Computed values

At the r2SCAN+U level, NaNpCl5 (space group C2/c) shows a volume of 31 Å³ per atom.

According to r2SCAN+U, A-site-ordered perovskite YCu3Mn4O12 (space group Im-3) has an electrons per atom (filled shells, O 2p) of 5.0 and a band centre from the Fermi level (filled shells, O 2p) of -4.33 eV.

At the r2SCAN level, YTh2P3 (space group Immm) shows a permittivity at 633 nm (ε1) of 5.7 and a permittivity at 633 nm (ε2) of 2.7.

At the r2SCAN level, Ta4CuP (space group P4/mcc) shows a volume of 16 Å³ per atom.

According to r2SCAN, CsNaF3 (space group C2/m) has a hole mass (along b) of 10 m_e and a hole mass (along a) of 12 m_e.

According to r2SCAN+rVV10, C9H11NO6S (space group P-1) has a nearest neighbours (O–S) of 1.46 Å.

According to r2SCAN+rVV10, Ba4InI2Br (space group P2/m) has an interband ε2 (0.5 eV) of 25, an interband ε2 (0.75 eV) of 16, an interband ε2 (1 eV) of 12, an interband ε2 (1.25 eV) of 9.0, an interband ε2 (1.5 eV) of 6.3 and an interband ε2 (2 eV) of 4.6.

According to HSE06, SrZnCmRuO6 (space group Pc) has a calculated band gap of 2.6 eV.